| compound | space group | system | functional | remark | result |
|---|---|---|---|---|---|
| Pca2_1 HfO<sub>2</sub> (001) slab in vacuum (6 cation layers) | - | biaxially strained by -1.5%, positive and negative faces capped with OH⁻ and H⁺ respectively, 1 of each per 25 Å² cell, polar axis [001] | HSE06 on r2SCAN+rVV10 geometries | not checked against measurements | surface energy per unit area (mean of both faces, relative to the equally strained crystal and free H2O at 0 K) 1.29 J/m2; energy relative to the bulk monoclinic (P21/c) phase without strain and free H2O at 0 K 438.7 meV per cation; ΔE<sub>bulk</sub> of the parent crystal at the same strain vs. the strain-free m-phase (P21/c) 98.6 meV per cation |
| bare W(110) | - | Mo(CO)6 adsorbed on a full inhibitor layer of hexanethiol (bound by HexSH → C6H13S* + ½ H2; 6.1 per nm²), less one molecule per cell,, 1.48 nm² cell | optB88-vdW//r2SCAN+rVV10 | not checked against measurements; the reference layer relaxed to a lower form | molecular adsorption energy (negative if bound) -0.64 eV |
| Al(N(CH<sub>3</sub>)<sub>2</sub>)2(Cp)* → Al(N(CH<sub>3</sub>)<sub>2</sub>)(Cp)* + N(CH<sub>3</sub>)<sub>2</sub>* on the Al/Sc-terminated Al<sub>3</sub>Sc(111) surface | - | - | optB88-vdW//rev-vdW-DF2 | the same calculation in rev-vdW-DF2 missed its lab check | E<sub>TS</sub> − E<sub>IS</sub>, with the adsorbed reactant as initial state 0.64 eV; transition-state energy referenced to the vapour-phase reactant -1.62 eV |
| 4H-SiC | P63mc | vacancy of Si next to interstitial H, 4H polytype, charge -2, C1 but nearly Cs symmetry, local vibrational mode: the highest of 3, mainly a stretch of C-H | r²SCAN | - | harmonic vibrational frequency 2960 cm-1; harmonic wavenumber with deuterium substituted for the hydrogen atom of the defect 2171 cm-1; harmonic vibrational frequency with carbon-13 substituted for carbon-12 at a neighbouring site 1.10 Å from the defect's hydrogen atom 2952 cm-1 |
| Cd-doped tetragonal (P42/nmc) ZrO<sub>2</sub> with Cd on 6.25% of cation sites and compensating vacancies on 3.12% of O sites | - | stress-free, Zr<sub>30</sub>Cd<sub>2</sub>O<sub>62</sub> SQS supercell, one configuration | HSE06 on r2SCAN+rVV10 geometries | the same calculation in r2SCAN+rVV10 missed its lab check | energy relative to the polar o-phase (Pca2_1) -6.1 meV per formula unit |
| Ni2Si | Pnma | (011) surface, outer planes as cut: Ni2/Ni2/Ni2/Si2 at depths of 0.0/0.3/1.2/1.4 Å, axes: 5.0 × 3.7 × 7.0 Å | r2SCAN+rVV10//rev-vdW-DF2 | not checked against measurements | surface energy per unit area (at mid-range chemical potentials) 2.96 J/m2 |
| amorphous Al<sub>2</sub>O<sub>3</sub> with 7.2×10¹⁴ OH/cm² | - | reaction O-H* + Hf(NO3)4 → O-Hf(NO3)3* + HNO3, supercell area of 1.11 nm² | HSE06-D3(BJ)//r2SCAN+rVV10 | r2SCAN+rVV10 missed its lab check on barriers; one patch of a glass that a learned potential made; other bonds change too; the slab has a lower form | TS energy relative to separated reactants -1.22 eV |
| layered hexagonal AlN co-doped with 16.7 cat% Zn and 8.33 cat% Ta, held flat | - | stress-free, Al<sub>36</sub>Zn<sub>8</sub>Ta<sub>4</sub>N<sub>48</sub> SQS supercell, one configuration | r²SCAN | not checked against measurements | cell parameter a 3.348 angstrom; unit-cell parameter c 4.255 angstrom |
| vacancy-compensated ZrO<sub>2</sub>:Y (space group Pca21, 6.25 at.% Y on a cation basis, 1.56% of O sites empty, dopants filling neighboring cation planes ⊥ c in turn) | - | Zr<sub>30</sub>Y<sub>2</sub>O<sub>63</sub> cell at its equilibrium lattice parameters | LDA | not checked against measurements | arithmetic mean of the Voigt and Reuss bulk moduli 228 GPa; Hill shear modulus, G<sub>H</sub> 97 GPa |
| fluorine-passivated Si(100)-2×1 surface with one fluorine atom on each dimer atom | - | etch step (*Si)2(*SiF)Si• + NF3(g) → (*Si)2(*SiF)SiF + NF2(g) (the dangling bond taking F from NF3), in-plane cell area of 1.18 nm² | r2SCAN+rVV10 | its k-points omit Γ, so the gap may be too wide | slab HOMO energy vs. vacuum before the reaction step -6.46 eV; lowest unoccupied level of the slab relative to the vacuum level before reaction -5.38 eV; E<sub>HOMO</sub> − E<sub>vac</sub> of the slab (after the step, any gaseous product desorbed) -6.77 eV |
| Cl occupying Ru sites at the coincidence-lattice interface of RuAl(110) against N-terminated TiN(111) | - | one solute per 1.64 nm² of interface, lattice-matched at 13:21 surface cells with a 11.3° twist, mismatch strain of 1.7% and -1.2% taken up by TiN | r²SCAN | not checked against measurements; an idealized interface, with no sites tried inside the TiN | min E<sub>seg</sub> vs. substitutional solute in bulk RuAl (E<sub>seg</sub> < 0: segregation favored) -2.05 eV |
| (101) facet of SiO<sub>2</sub> in the α-cristobalite phase capped with 4.9 Cl per nm² | - | surface O atom (bonded to 2 Si; 2.9 Å below the surface's top heavy atom; one of 8 alike) | HSE06 ΔSCF on r2SCAN+rVV10 geometries | its lab check passed, but had no case like this | vacuum-referenced O 1s core-level binding energy calibrated against one experimental peak 538.41 eV |
| amorphous indium gallium zinc oxide with an atomic ratio of In:Ga:Zn = 2:2:1 | - | In atom (bonded to 6 O; 2.54 Å from the defect) at interstitial H (charge +1; as a hydroxyl; nearest metals Ga at 2.4 Å, In at 2.5 Å, Ga at 2.7 Å, Ga at 2.8 Å and In at 3.2 Å) | r²SCAN | such values missed their lab check, which had only other elements; a learned potential made the glass | ¹¹⁵In C_Q -288 MHz; η<sub>Q</sub> 0.66 |
| NbAs | I41md | free-standing 1.77 nm thick (001) film, 12 atomic layers, unlike faces with the top one Nb-terminated, with 8.3 F atoms/nm² adsorbed in an ordered layer on the top face, 300 K, current along the less conductive in-plane <100> axis | RPBE on rescaled r2SCAN geometries | not checked against measurements | ballistic conductance per unit width 4.22 G₀/nm; ballistic conductance per unit cross-sectional area 0.184 ×10¹⁵ S/m²; ballistic G/A as a fraction of the bulk value 3.43; conductivity ratio σ/σ<sub>bulk</sub> assuming equal, constant relaxation times 2.21; fraction of the adsorbate-free film's ballistic conductance along the same lattice direction 0.681 |
| β-Si<sub>3</sub>N<sub>4</sub> | P6<sub>3</sub>/m | point defect Al<sub>Si</sub>, M<sub>tot</sub> = 1 μ_B at q = 0, M<sub>tot</sub> = 0 μ_B at q = -1 | HSE06 | from an extrapolated curve; such values missed their lab check | Franck–Condon relaxation energy in charge state 0 after a vertical transition from charge state -1 0.71 eV; Huang–Rhys factor for lattice relaxation after the charge-state change -1 → 0, evaluated in charge state 0 10 |
| gaseous TiCl(OMe)⁻ | - | doublet, anion of: chloro(methoxo)titanium | B2GP-PLYP-D3(BJ)//ωB97X-D3(BJ) | spin-contaminated | electronic energy difference E(quartet) − E(doublet) 0.42 eV |